Simulation summary

Compound	Symmetry	Case	Theory	Result
YAl2	P6/mmm	-2% biaxial strain in the (0001) plane	GGA-PBEsol	density of states within about 0.2 eV of the Fermi energy 0.406 states/eV per atom; ⟨vF⟩ 5.948 10⁵ m/s; mean in-plane stress (negative in compression) -3.419 GPa
tetragonal Ag4Nb	I4/m, No. 87	-	r²SCAN	density of states within about 0.2 eV of the Fermi energy 0.927 states/eV per atom
RhSn2	Fm-3m	-1% biaxial strain in the (001) plane	HISS	density of states within about 0.2 eV of the Fermi energy 0.287 states/eV per atom; ⟨vF⟩ 10.54 10⁵ m/s; strain energy per atom 2.513 meV/atom; mean in-plane stress (negative in compression) -1.854 GPa
V3Au2	I4/mmm	-	r²SCAN	density of states within about 0.2 eV of the Fermi energy 0.726 states/eV per atom
trigonal N4Nb2TiZr	P3m1, No. 156	on the lattice of Hf2ZrTiN4	WC	density of states within about 0.2 eV of the Fermi energy 0.348 states/eV per atom
hexagonal molybdenum mononitride	P63/mmc, No. 194	+1.5% uniaxial strain along [0001], other dimensions held	HSE12	density of states within about 0.2 eV of the Fermi energy 0.251 states/eV per atom; strain energy per atom 5.452 meV/atom; tension-positive uniaxial stress 11.75 GPa
hexagonal stannic selenide	P63/mmc, No. 194	-	PBEsol+D3(BJ)	density of states within about 0.2 eV of the Fermi energy 0.390 states/eV per atom; energy relative to the 1T phase 175.3 meV/atom
Ta3Rh5	Cmmm	+1.6% biaxial strain in the (001) plane, other dimensions held	WC	density of states within about 0.2 eV of the Fermi energy 0.803 states/eV per atom
Mo4Ir3Pt	Cmm2	-	HSE06	density of states within about 0.2 eV of the Fermi energy 0.479 states/eV per atom
tetragonal Cu2Ta3	I4/mmm, No. 139	-	GGA-PBEsol	density of states within about 0.2 eV of the Fermi energy 0.565 states/eV per atom; G_Hill 72.54 GPa; VRH-averaged elastic modulus E 193.9 GPa; C11 255.8 GPa; C12 181.0 GPa; C13 148.7 GPa
orthorhombic Al4AuRu3	Pmmm, No. 47	-	r²SCAN+SOC	density of states within about 0.2 eV of the Fermi energy 0.201 states/eV per atom
Pt2Ni2CuRu3	Fmmm	+2% biaxial strain in the (001) plane, other dimensions held	GGA-PBEsol	density of states within about 0.2 eV of the Fermi energy 1.639 states/eV per atom; strain energy per atom 18.42 meV/atom; mean in-plane stress (negative in compression) 10.69 GPa